First-principles data

1. m-Hf₀.₅Zr₀.₅O₂ (001) slab in vacuum (P21/c, 6 cation layers), Hf and Zr in alternate planes, 2×1 cell, bare, doped with 2 N for O and 1 O vacancy per 53 Å² cell, dopants in the outermost cation layer at the face with the lower vacuum level before doping: LDA on r2SCAN+rVV10 geometries (remark: the same calculation in r2SCAN+rVV10 missed its lab check; the doped film is only metastable with the dopants in the middle) segregation energy from the film's middle (negative if favorable) -0.722 eV per N